HSEsol gives a 2D sheet of AuTlI₄ (P2₁/c) (1 layer) a calculated VBM–CBM gap of 1.38 eV.
PET-MAD-S 1.6 (machine-learned potential) predicts that PtPdGeSi (P2₁/m) has a B0 of 140 GPa.
MACE-MPA-0+D3(BJ) (machine-learned potential) predicts that ZrS₃ (P2₁/m) has a volume of 20.7 Å³/atom.
DFT-LDA predicts that the neutral Zr vacancy in HfZrO₄ (P-4m2) (24-atom cell, from the pure elements) (remark: doubtful: it includes the strain energy of another functional's geometry) has a formation energy E_f of 17.60 eV.
PET-MAD-S 1.6 (machine-learned potential) predicts that Ta₂CN (Imm2) has a volume of 11.1 Å³/atom.
GGA-PBE gives the (100) face of AlGaN₂ (Pca2₁) (8.2 Å film) an avg. NN distance rNN of 1.848 Å, a slab thickness d between the centres of the outermost atoms of 6.347 Å and a shortest interatomic distance of 1.775 Å.
DFT-LDA predicts that In-site Pb (site 1 of 5) in In₅As₄Sb (Cm) (6.67% Pb) has a calculated energy gap between occupied and unoccupied states of 0.000 eV.
r2SCAN+rVV10 gives a 2D sheet of PdTaNbS₆ (Cm) (1 layer) a vacuum work function of 5.62 eV.
DFT-LDA gives a neutral Au self-interstitial in Au₂O in the cuprite structure (24-atom cell, Au-rich) (remark: doubtful: it includes the strain energy of another functional's geometry) a formation energy E_f of 0.86 eV.
HSE06@PBE gives CaPbB₄C₄ (I422) a calculated VBM–CBM gap of 0.75 eV.
GGA-PBE predicts that Si-site Sn (next to 4 Si and 4 Zr) in ZrSi₂ (Cmcm) (under +1.2% of biaxial strain in the (001) plane, 1 in 20) has a density of electronic states g(E) within roughly 0.4 eV on either side of the Fermi level of 0.262 states/eV per atom.
r²SCAN gives Bi substituting for Sn in SnSi3 (P-4m2) (1 in 8) a unit-cell parameter a of 4.028 Å, a c of 5.789 Å, a mean distance between the dopant and its 4 nearest neighbours of 2.674 Å and a relative change in mean atomic volume of 0.420 %.
HSE06@PBE gives a 2D sheet of 1T-PtS₂ (P-3m1) (3 layers) an ionisation energy of 5.93 eV.
rev-vdW-DF2 predicts that a neutral W self-interstitial in TaWS₃Te (P3m1) (24-atom cell) has a density of electronic states g(E) within roughly 0.4 eV on either side of the Fermi level of 0.364 states/eV per atom.
GGA-PBEsol gives the (11-20) face of NbVC (P3m1) (7.5 Å film) a vacuum work function of 3.49 eV.
GGA-PBE gives N-site O in theta-TaN (P-6m2) (25% O) a density of electronic states g(E) within roughly 0.4 eV on either side of the Fermi level of 0.334 states/eV per atom.